Computed values

| crystal | case | method | remark | result |
|---|---|---|---|---|
| gas-phase reaction Zn(iPr)2 + HF → Zn(iPr)F + C3H8 | - | ωB97M(2)//PBE0-D3(BJ) | not checked against measurements | reaction enthalpy at 298 K -123.7 kJ/mol |
| SiHN(C(CH3)(NCH3))(CH3) adsorbed on Si-terminated IrSi(011) (axes b < a < c) | - | RPBE//rev-vdW-DF2 | the same calculation in rev-vdW-DF2 missed its lab check | formation energy (against CH4(g), NH3(g), SiH4(g) and H2(g)) 3.37 eV |
| amorphous Al2O3 film surface with an areal OH density of 7.2/nm² | reaction WF6 → WF5* + F* at a full inhibitor layer of bis(dimethylamino)dimethylsilane (bound by SiMe2(NMe2)2 + H* → SiC4H12N* + C2H7N; 1.8 per nm²), 10 Pa gas pressure, 1.11 nm² cell | transition-state theory on HSE06-D3(BJ)//r2SCAN+rVV10 | not checked against measurements; a product has no bond to the surface, and might desorb; a surface atom is drawn up, over an unknown barrier; from a constrained structure, not a true saddle; one patch of a glass that a learned potential made; other bonds change too; the slab has a lower form; the top may be a constrained point on the way into the layer; with estimated vibrations | log10 of the net rate per site in s⁻¹, ignoring competing reactions (250 °C) 0.3; log10 of the net rate per site in s⁻¹, ignoring competing reactions (400 °C) 0.2; log10 of the net rate per site in s⁻¹, ignoring competing reactions (550 °C) 0.1 |
| fragmentation of gaseous NHBr⁺ to NBr⁺ and a neutral H atom | - | ωB97M-V//ωB97X-D3(BJ) | not checked against measurements; a ground state's spin is unsure | dissociation energy at 0 K 3.75 eV |